Relaxed structures from a DFT study of adsorbed atomic O on the (100) surface of TiN (Fm-3m); unreconstructed, with the step along [010], on the vicinal (501) surface with terraces 10.5 Å wide, one O per 8.4 Å of step

They can include metastable forms, forms that only their symmetry keeps from distorting, and reference structures, such as a clean host or a free molecule. Many lattices were held, and may come from another functional.

A slab (50 N, 1 O and 50 Ti atoms), relaxed in PBEsol with the first 48 atoms held:
101
Lattice="8.4218 0 0 0 10.7357 0 0 0 23.9" pbc="T T F"
Ti 0 7.432 5.495
N 2.105 7.432 5.495
Ti 4.211 7.432 5.495
N 6.316 7.432 5.495
N 0 9.497 5.908
Ti 2.105 9.497 5.908
N 4.211 9.497 5.908
Ti 6.316 9.497 5.908
Ti 0 0.826 6.321
N 2.105 0.826 6.321
Ti 4.211 0.826 6.321
N 6.316 0.826 6.321
N 0 2.89 6.734
Ti 2.105 2.89 6.734
N 4.211 2.89 6.734
Ti 6.316 2.89 6.734
Ti 0 4.955 7.147
N 2.105 4.955 7.147
Ti 4.211 4.955 7.147
N 6.316 4.955 7.147
N 0 7.02 7.56
Ti 2.105 7.02 7.56
N 4.211 7.02 7.56
Ti 6.316 7.02 7.56
Ti 0 9.084 7.973
N 2.105 9.084 7.973
Ti 4.211 9.084 7.973
N 6.316 9.084 7.973
N 0 0.413 8.385
Ti 2.105 0.413 8.385
N 4.211 0.413 8.385
Ti 6.316 0.413 8.385
Ti 0 2.477 8.798
N 2.105 2.477 8.798
Ti 4.211 2.477 8.798
N 6.316 2.477 8.798
N 0 4.542 9.211
Ti 2.105 4.542 9.211
N 4.211 4.542 9.211
Ti 6.316 4.542 9.211
Ti 0 6.607 9.624
N 2.105 6.607 9.624
Ti 4.211 6.607 9.624
N 6.316 6.607 9.624
N 0 8.671 10.037
Ti 2.105 8.671 10.037
N 4.211 8.671 10.037
Ti 6.316 8.671 10.037
N 6.319 0.007 10.433
Ti 0 0.008 10.46
N 2.107 0.004 10.453
Ti 4.211 0 10.476
N 0.002 2.07 10.855
Ti 2.106 2.072 10.892
N 4.212 2.075 10.852
Ti 6.32 2.078 10.877
N 2.104 4.132 11.32
N 6.317 4.128 11.319
Ti 4.211 4.117 11.355
Ti 8.42 4.105 11.351
Ti 2.1 6.194 11.662
N 4.205 6.192 11.692
Ti 6.307 6.183 11.656
N 8.416 6.192 11.684
N 2.097 8.245 12.11
N 6.309 8.248 12.075
Ti 0.01 8.27 12.073
Ti 4.18 8.261 12.09
N -0.001 10.308 12.516
Ti 2.104 10.29 12.485
N 4.216 10.322 12.487
Ti 6.317 10.296 12.463
Ti 0.016 1.623 12.905
Ti 4.211 1.645 12.893
N 2.114 1.667 12.918
N 6.323 1.653 12.921
N 0.002 3.715 13.42
N 4.217 3.733 13.419
Ti 2.111 3.847 13.475
Ti 6.32 3.846 13.469
Ti 8.405 5.875 13.638
Ti 4.205 5.894 13.66
N 2.095 5.843 13.808
N 6.304 5.826 13.795
Ti 6.297 7.855 14.015
Ti 2.08 7.823 14.098
N 8.354 7.807 14.13
N 4.199 7.854 14.241
Ti 4.289 9.927 14.426
Ti 8.376 9.853 14.492
N 6.346 9.861 14.609
N 2.194 9.928 14.702
Ti 2.148 1.247 14.833
Ti 6.332 1.192 14.834
N 0.026 1.146 15.038
N 4.243 1.176 15.02
Ti 0.001 3.046 15.288
Ti 4.24 3.072 15.285
N 6.337 3.139 15.45
N 2.114 3.152 15.458
O 1.518 9.073 15.66

A slab (50 N, 1 O and 50 Ti atoms), relaxed in PBEsol with the first 48 atoms held:
101
Lattice="8.4218 0 0 0 10.7357 0 0 0 23.9" pbc="T T F"
Ti 0 7.432 5.495
N 2.105 7.432 5.495
Ti 4.211 7.432 5.495
N 6.316 7.432 5.495
N 0 9.497 5.908
Ti 2.105 9.497 5.908
N 4.211 9.497 5.908
Ti 6.316 9.497 5.908
Ti 0 0.826 6.321
N 2.105 0.826 6.321
Ti 4.211 0.826 6.321
N 6.316 0.826 6.321
N 0 2.89 6.734
Ti 2.105 2.89 6.734
N 4.211 2.89 6.734
Ti 6.316 2.89 6.734
Ti 0 4.955 7.147
N 2.105 4.955 7.147
Ti 4.211 4.955 7.147
N 6.316 4.955 7.147
N 0 7.02 7.56
Ti 2.105 7.02 7.56
N 4.211 7.02 7.56
Ti 6.316 7.02 7.56
Ti 0 9.084 7.973
N 2.105 9.084 7.973
Ti 4.211 9.084 7.973
N 6.316 9.084 7.973
N 0 0.413 8.385
Ti 2.105 0.413 8.385
N 4.211 0.413 8.385
Ti 6.316 0.413 8.385
Ti 0 2.477 8.798
N 2.105 2.477 8.798
Ti 4.211 2.477 8.798
N 6.316 2.477 8.798
N 0 4.542 9.211
Ti 2.105 4.542 9.211
N 4.211 4.542 9.211
Ti 6.316 4.542 9.211
Ti 0 6.607 9.624
N 2.105 6.607 9.624
Ti 4.211 6.607 9.624
N 6.316 6.607 9.624
N 0 8.671 10.037
Ti 2.105 8.671 10.037
N 4.211 8.671 10.037
Ti 6.316 8.671 10.037
N 2.106 0.009 10.432
N 6.317 0.003 10.434
Ti 4.216 0.008 10.463
Ti 8.419 0.001 10.467
N 4.21 2.071 10.848
Ti 2.105 2.077 10.877
Ti 6.314 2.067 10.874
N 8.421 2.073 10.851
N 2.099 4.131 11.327
Ti 4.204 4.107 11.347
N 6.311 4.125 11.317
Ti 8.416 4.121 11.355
Ti 2.08 6.194 11.676
N 4.204 6.186 11.684
Ti 6.323 6.193 11.659
N 8.412 6.191 11.706
N 6.314 8.237 12.106
Ti 0.003 8.255 12.086
N 2.108 8.251 12.073
Ti 4.203 8.258 12.072
N 0.005 10.329 12.484
Ti 2.102 10.29 12.462
N 4.216 10.32 12.489
Ti 6.329 10.273 12.474
Ti 4.211 1.649 12.893
N 6.316 1.646 12.916
Ti 0.004 1.658 12.899
N 2.108 1.656 12.916
N 4.201 3.721 13.418
N 8.42 3.735 13.425
Ti 6.309 3.829 13.472
Ti 2.099 3.858 13.492
Ti 4.203 5.866 13.64
N 6.264 5.794 13.717
Ti 8.395 5.845 13.708
N 2.098 5.845 13.822
Ti 2.186 7.896 14.031
Ti 6.274 7.83 14.093
N 4.243 7.838 14.225
N 0.085 7.901 14.276
Ti 4.233 9.915 14.426
Ti 0.029 9.974 14.43
N 2.131 9.879 14.602
N 6.346 9.855 14.621
Ti 2.118 1.188 14.829
Ti 6.319 1.174 14.83
N 0.007 1.174 15.026
N 4.221 1.152 15.021
Ti 4.214 3.044 15.288
Ti 8.42 3.065 15.295
O 7.838 7.09 15.287
N 6.307 3.129 15.445
N 2.112 3.131 15.454

A slab (50 N, 1 O and 50 Ti atoms), relaxed in PBEsol with the first 48 atoms held:
101
Lattice="8.4218 0 0 0 10.7357 0 0 0 23.9" pbc="T T F"
Ti 0 7.432 5.495
N 2.105 7.432 5.495
Ti 4.211 7.432 5.495
N 6.316 7.432 5.495
N 0 9.497 5.908
Ti 2.105 9.497 5.908
N 4.211 9.497 5.908
Ti 6.316 9.497 5.908
Ti 0 0.826 6.321
N 2.105 0.826 6.321
Ti 4.211 0.826 6.321
N 6.316 0.826 6.321
N 0 2.89 6.734
Ti 2.105 2.89 6.734
N 4.211 2.89 6.734
Ti 6.316 2.89 6.734
Ti 0 4.955 7.147
N 2.105 4.955 7.147
Ti 4.211 4.955 7.147
N 6.316 4.955 7.147
N 0 7.02 7.56
Ti 2.105 7.02 7.56
N 4.211 7.02 7.56
Ti 6.316 7.02 7.56
Ti 0 9.084 7.973
N 2.105 9.084 7.973
Ti 4.211 9.084 7.973
N 6.316 9.084 7.973
N 0 0.413 8.385
Ti 2.105 0.413 8.385
N 4.211 0.413 8.385
Ti 6.316 0.413 8.385
Ti 0 2.477 8.798
N 2.105 2.477 8.798
Ti 4.211 2.477 8.798
N 6.316 2.477 8.798
N 0 4.542 9.211
Ti 2.105 4.542 9.211
N 4.211 4.542 9.211
Ti 6.316 4.542 9.211
Ti 0 6.607 9.624
N 2.105 6.607 9.624
Ti 4.211 6.607 9.624
N 6.316 6.607 9.624
N 0 8.671 10.037
Ti 2.105 8.671 10.037
N 4.211 8.671 10.037
Ti 6.316 8.671 10.037
N 2.107 0.01 10.427
N 6.318 0.006 10.429
Ti 0.006 0.008 10.457
Ti 4.209 10.734 10.459
Ti 2.102 2.077 10.872
N 4.209 2.074 10.85
Ti 6.316 2.074 10.879
N 8.421 2.081 10.852
N 2.1 4.132 11.323
N 6.314 4.131 11.313
Ti 4.209 4.123 11.353
Ti 8.415 4.13 11.375
N 0 6.193 11.71
Ti 2.113 6.195 11.665
N 4.21 6.194 11.68
Ti 6.314 6.195 11.674
N 2.113 8.262 12.075
Ti 4.24 8.251 12.085
N 6.326 8.251 12.108
Ti 8.415 8.253 12.068
N 0.008 10.324 12.481
Ti 2.114 10.31 12.459
N 4.214 10.316 12.488
Ti 6.322 10.304 12.463
Ti 4.203 1.644 12.892
N 6.316 1.633 12.91
Ti 0.002 1.658 12.898
N 2.1 1.66 12.921
N 4.188 3.717 13.423
Ti 6.28 3.711 13.41
N 8.4 3.741 13.44
Ti 2.091 3.82 13.485
Ti 4.132 5.879 13.644
Ti 0.045 5.917 13.725
N 2.077 5.841 13.811
N 6.233 5.729 13.867
Ti 2.122 7.905 14.021
Ti 6.349 7.906 14.111
N 4.224 7.825 14.232
N 0.064 7.914 14.153
Ti 0.026 9.917 14.415
Ti 4.207 9.893 14.425
N 6.326 9.842 14.616
N 2.12 9.875 14.603
Ti 2.1 1.182 14.836
Ti 6.313 1.155 14.827
N 4.207 1.142 15.02
N 8.418 1.158 15.027
O 6.903 6.155 15.089
Ti 4.219 3.034 15.287
Ti 8.382 3.051 15.295
N 2.099 3.119 15.447
N 6.3 3.101 15.453

A slab (50 N, 1 O and 50 Ti atoms), relaxed in PBEsol with the first 48 atoms held:
101
Lattice="8.4218 0 0 0 10.7357 0 0 0 23.9" pbc="T T F"
Ti 0 7.432 5.495
N 2.105 7.432 5.495
Ti 4.211 7.432 5.495
N 6.316 7.432 5.495
N 0 9.497 5.908
Ti 2.105 9.497 5.908
N 4.211 9.497 5.908
Ti 6.316 9.497 5.908
Ti 0 0.826 6.321
N 2.105 0.826 6.321
Ti 4.211 0.826 6.321
N 6.316 0.826 6.321
N 0 2.89 6.734
Ti 2.105 2.89 6.734
N 4.211 2.89 6.734
Ti 6.316 2.89 6.734
Ti 0 4.955 7.147
N 2.105 4.955 7.147
Ti 4.211 4.955 7.147
N 6.316 4.955 7.147
N 0 7.02 7.56
Ti 2.105 7.02 7.56
N 4.211 7.02 7.56
Ti 6.316 7.02 7.56
Ti 0 9.084 7.973
N 2.105 9.084 7.973
Ti 4.211 9.084 7.973
N 6.316 9.084 7.973
N 0 0.413 8.385
Ti 2.105 0.413 8.385
N 4.211 0.413 8.385
Ti 6.316 0.413 8.385
Ti 0 2.477 8.798
N 2.105 2.477 8.798
Ti 4.211 2.477 8.798
N 6.316 2.477 8.798
N 0 4.542 9.211
Ti 2.105 4.542 9.211
N 4.211 4.542 9.211
Ti 6.316 4.542 9.211
Ti 0 6.607 9.624
N 2.105 6.607 9.624
Ti 4.211 6.607 9.624
N 6.316 6.607 9.624
N 0 8.671 10.037
Ti 2.105 8.671 10.037
N 4.211 8.671 10.037
Ti 6.316 8.671 10.037
N 2.106 0.01 10.436
N 6.316 0.008 10.433
Ti 0.005 0.001 10.471
Ti 4.205 0.004 10.464
N 0.001 2.069 10.87
Ti 2.112 2.085 10.87
N 4.211 2.073 10.853
Ti 6.314 2.079 10.893
N 2.107 4.133 11.319
N 6.319 4.131 11.324
Ti 0.005 4.116 11.36
Ti 4.213 4.117 11.351
N 0.001 6.195 11.696
Ti 2.106 6.19 11.661
N 4.212 6.194 11.687
Ti 6.316 6.184 11.664
N 6.312 8.248 12.079
N 2.102 8.255 12.082
Ti 4.208 8.262 12.075
Ti 8.415 8.273 12.082
Ti 2.093 10.309 12.48
N 4.205 10.321 12.492
Ti 6.321 10.299 12.467
N 8.418 10.331 12.489
Ti 4.22 1.646 12.896
Ti 0.004 1.658 12.897
N 6.316 1.657 12.916
N 2.112 1.651 12.951
N 0.013 3.727 13.437
N 4.217 3.731 13.413
Ti 2.099 3.846 13.492
Ti 6.346 3.836 13.482
Ti 0 5.877 13.664
Ti 4.214 5.893 13.651
N 2.111 5.838 13.785
N 6.311 5.828 13.798
Ti 2.109 7.875 14.03
Ti 6.298 7.868 14.028
N 4.202 7.841 14.222
N 8.42 7.819 14.226
Ti 8.393 9.832 14.405
Ti 4.191 9.896 14.427
N 2.083 9.868 14.605
N 6.298 9.851 14.601
Ti 6.254 1.165 14.83
Ti 2.142 1.189 14.918
N 4.19 1.154 15.038
N 8.353 1.083 15.053
Ti 0.01 3.053 15.337
Ti 4.221 3.075 15.274
N 2.183 3.22 15.401
N 6.334 3.113 15.459
O 0.613 1.315 16.327

A slab (50 N, 1 O and 50 Ti atoms), relaxed in PBEsol with the first 48 atoms held:
101
Lattice="8.4218 0 0 0 10.7357 0 0 0 23.9" pbc="T T F"
Ti 0 7.432 5.495
N 2.105 7.432 5.495
Ti 4.211 7.432 5.495
N 6.316 7.432 5.495
N 0 9.497 5.908
Ti 2.105 9.497 5.908
N 4.211 9.497 5.908
Ti 6.316 9.497 5.908
Ti 0 0.826 6.321
N 2.105 0.826 6.321
Ti 4.211 0.826 6.321
N 6.316 0.826 6.321
N 0 2.89 6.734
Ti 2.105 2.89 6.734
N 4.211 2.89 6.734
Ti 6.316 2.89 6.734
Ti 0 4.955 7.147
N 2.105 4.955 7.147
Ti 4.211 4.955 7.147
N 6.316 4.955 7.147
N 0 7.02 7.56
Ti 2.105 7.02 7.56
N 4.211 7.02 7.56
Ti 6.316 7.02 7.56
Ti 0 9.084 7.973
N 2.105 9.084 7.973
Ti 4.211 9.084 7.973
N 6.316 9.084 7.973
N 0 0.413 8.385
Ti 2.105 0.413 8.385
N 4.211 0.413 8.385
Ti 6.316 0.413 8.385
Ti 0 2.477 8.798
N 2.105 2.477 8.798
Ti 4.211 2.477 8.798
N 6.316 2.477 8.798
N 0 4.542 9.211
Ti 2.105 4.542 9.211
N 4.211 4.542 9.211
Ti 6.316 4.542 9.211
Ti 0 6.607 9.624
N 2.105 6.607 9.624
Ti 4.211 6.607 9.624
N 6.316 6.607 9.624
N 0 8.671 10.037
Ti 2.105 8.671 10.037
N 4.211 8.671 10.037
Ti 6.316 8.671 10.037
N 2.105 0.006 10.433
N 6.316 0.008 10.434
Ti 4.213 0.003 10.466
Ti 8.42 0.003 10.466
Ti 2.105 2.079 10.899
N 4.212 2.073 10.856
Ti 6.316 2.075 10.88
N 8.421 2.073 10.856
N 2.105 4.135 11.302
N 6.316 4.129 11.326
Ti 4.223 4.118 11.351
Ti 8.41 4.118 11.351
N 0 6.191 11.693
Ti 2.105 6.172 11.675
N 4.211 6.191 11.693
Ti 6.316 6.19 11.669
Ti 0.004 8.259 12.077
N 2.105 8.251 12.086
Ti 4.207 8.259 12.077
N 6.316 8.252 12.083
N -0.001 10.321 12.493
Ti 2.105 10.31 12.478
N 4.212 10.321 12.493
Ti 6.316 10.3 12.471
N 2.105 1.66 12.923
Ti 4.215 1.652 12.907
N 6.316 1.653 12.922
Ti 8.418 1.652 12.907
N 4.215 3.729 13.435
N 8.417 3.729 13.435
Ti 2.105 3.826 13.429
Ti 6.316 3.83 13.482
Ti 0.001 5.888 13.66
Ti 4.21 5.888 13.66
N 2.105 5.823 13.82
N 6.316 5.83 13.801
Ti 2.105 7.868 14.039
Ti 6.316 7.877 14.033
N 4.213 7.84 14.218
N 8.419 7.84 14.218
Ti 4.219 9.892 14.428
Ti 8.414 9.892 14.428
N 2.105 9.844 14.616
N 6.316 9.858 14.611
Ti 2.105 1.128 14.817
Ti 6.316 1.165 14.839
N 0 1.148 15.039
N 4.211 1.148 15.039
Ti 4.253 3.05 15.321
Ti 8.38 3.05 15.321
N 2.105 3.126 15.359
N 6.316 3.122 15.484
O 2.105 3.584 16.655

A slab (50 N, 1 O and 50 Ti atoms), relaxed in PBEsol with the first 48 atoms held:
101
Lattice="8.4218 0 0 0 10.7357 0 0 0 23.9" pbc="T T F"
Ti 0 7.432 5.495
N 2.105 7.432 5.495
Ti 4.211 7.432 5.495
N 6.316 7.432 5.495
N 0 9.497 5.908
Ti 2.105 9.497 5.908
N 4.211 9.497 5.908
Ti 6.316 9.497 5.908
Ti 0 0.826 6.321
N 2.105 0.826 6.321
Ti 4.211 0.826 6.321
N 6.316 0.826 6.321
N 0 2.89 6.734
Ti 2.105 2.89 6.734
N 4.211 2.89 6.734
Ti 6.316 2.89 6.734
Ti 0 4.955 7.147
N 2.105 4.955 7.147
Ti 4.211 4.955 7.147
N 6.316 4.955 7.147
N 0 7.02 7.56
Ti 2.105 7.02 7.56
N 4.211 7.02 7.56
Ti 6.316 7.02 7.56
Ti 0 9.084 7.973
N 2.105 9.084 7.973
Ti 4.211 9.084 7.973
N 6.316 9.084 7.973
N 0 0.413 8.385
Ti 2.105 0.413 8.385
N 4.211 0.413 8.385
Ti 6.316 0.413 8.385
Ti 0 2.477 8.798
N 2.105 2.477 8.798
Ti 4.211 2.477 8.798
N 6.316 2.477 8.798
N 0 4.542 9.211
Ti 2.105 4.542 9.211
N 4.211 4.542 9.211
Ti 6.316 4.542 9.211
Ti 0 6.607 9.624
N 2.105 6.607 9.624
Ti 4.211 6.607 9.624
N 6.316 6.607 9.624
N 0 8.671 10.037
Ti 2.105 8.671 10.037
N 4.211 8.671 10.037
Ti 6.316 8.671 10.037
N 2.105 0.01 10.434
N 6.317 0.01 10.435
Ti 0 0.012 10.478
Ti 4.211 0 10.468
N 4.211 2.073 10.849
N 0 2.082 10.854
Ti 2.096 2.076 10.876
Ti 6.325 2.077 10.876
Ti 0 4.132 11.348
N 2.106 4.131 11.316
Ti 4.211 4.123 11.347
N 6.316 4.131 11.316
N 0 6.19 11.725
Ti 2.067 6.19 11.667
N 4.211 6.192 11.691
Ti 6.355 6.19 11.667
Ti 0 8.234 12.08
N 2.104 8.249 12.086
N 6.317 8.249 12.086
Ti 4.211 8.252 12.08
N 0 10.305 12.492
Ti 2.11 10.299 12.473
N 4.211 10.313 12.491
Ti 6.312 10.299 12.473
Ti 0 1.631 12.908
Ti 4.211 1.637 12.889
N 2.1 1.652 12.919
N 6.322 1.652 12.919
N 0 3.736 13.405
N 4.21 3.729 13.419
Ti 2.139 3.82 13.449
Ti 6.282 3.819 13.449
Ti 4.211 5.895 13.647
N 2.115 5.825 13.778
N 6.306 5.825 13.778
Ti 2.11 7.876 14.036
Ti 6.312 7.876 14.036
Ti 8.421 5.826 14.055
N 0 7.846 14.213
N 4.211 7.839 14.224
Ti 0 9.904 14.431
Ti 4.211 9.891 14.427
N 2.104 9.868 14.61
N 6.317 9.868 14.61
Ti 2.046 1.181 14.837
Ti 6.376 1.182 14.837
N 4.211 1.144 15.007
N 0 1.179 15.041
Ti 4.21 3.013 15.279
Ti 0 3.265 15.306
N 2.156 3.109 15.404
N 6.265 3.109 15.404
O 8.42 5.117 15.726

A slab (50 N, 1 O and 50 Ti atoms), relaxed in PBEsol with the first 48 atoms held:
101
Lattice="8.4218 0 0 0 10.7357 0 0 0 23.9" pbc="T T F"
Ti 0 7.432 5.495
N 2.105 7.432 5.495
Ti 4.211 7.432 5.495
N 6.316 7.432 5.495
N 0 9.497 5.908
Ti 2.105 9.497 5.908
N 4.211 9.497 5.908
Ti 6.316 9.497 5.908
Ti 0 0.826 6.321
N 2.105 0.826 6.321
Ti 4.211 0.826 6.321
N 6.316 0.826 6.321
N 0 2.89 6.734
Ti 2.105 2.89 6.734
N 4.211 2.89 6.734
Ti 6.316 2.89 6.734
Ti 0 4.955 7.147
N 2.105 4.955 7.147
Ti 4.211 4.955 7.147
N 6.316 4.955 7.147
N 0 7.02 7.56
Ti 2.105 7.02 7.56
N 4.211 7.02 7.56
Ti 6.316 7.02 7.56
Ti 0 9.084 7.973
N 2.105 9.084 7.973
Ti 4.211 9.084 7.973
N 6.316 9.084 7.973
N 0 0.413 8.385
Ti 2.105 0.413 8.385
N 4.211 0.413 8.385
Ti 6.316 0.413 8.385
Ti 0 2.477 8.798
N 2.105 2.477 8.798
Ti 4.211 2.477 8.798
N 6.316 2.477 8.798
N 0 4.542 9.211
Ti 2.105 4.542 9.211
N 4.211 4.542 9.211
Ti 6.316 4.542 9.211
Ti 0 6.607 9.624
N 2.105 6.607 9.624
Ti 4.211 6.607 9.624
N 6.316 6.607 9.624
N 0 8.671 10.037
Ti 2.105 8.671 10.037
N 4.211 8.671 10.037
Ti 6.316 8.671 10.037
Ti 0 0.023 10.411
N 2.103 0.009 10.431
N 6.319 0.009 10.431
Ti 4.211 0.003 10.463
N 0 2.068 10.842
Ti 2.113 2.074 10.885
N 4.211 2.074 10.851
Ti 6.309 2.074 10.885
N 2.105 4.13 11.327
N 6.317 4.13 11.327
Ti 0 4.103 11.374
Ti 4.211 4.116 11.366
N 0 6.204 11.701
Ti 2.1 6.192 11.67
N 4.211 6.197 11.694
Ti 6.322 6.192 11.67
Ti 0 8.316 12.09
N 2.106 8.253 12.083
Ti 4.211 8.27 12.077
N 6.316 8.253 12.083
N 0 10.325 12.467
Ti 2.048 10.295 12.465
N 4.211 10.318 12.493
Ti 6.374 10.295 12.465
Ti 0 1.613 12.879
N 2.107 1.648 12.92
Ti 4.211 1.637 12.894
N 6.315 1.648 12.92
N 0 3.713 13.43
N 4.211 3.724 13.43
Ti 2.101 3.839 13.492
Ti 6.32 3.839 13.492
Ti 0 5.88 13.664
Ti 4.211 5.892 13.659
N 2.103 5.834 13.802
N 6.319 5.834 13.802
Ti 2.108 7.887 14.034
Ti 6.313 7.887 14.034
N 0 7.835 14.168
N 4.211 7.847 14.21
Ti 4.211 9.898 14.423
N 2.111 9.868 14.573
N 6.311 9.868 14.573
Ti 2.113 1.158 14.827
Ti 6.309 1.158 14.827
N 4.211 1.144 15.017
N 0 1.163 14.98
Ti 0 9.759 15.061
Ti 0 3.04 15.293
Ti 4.211 3.037 15.292
N 2.1 3.11 15.445
N 6.322 3.11 15.445
O 0 9.441 16.686
